DFT results

1. beta-Ti: GFN1-xTB (tight binding) energy relative to the hcp structure 132.3 meV/atom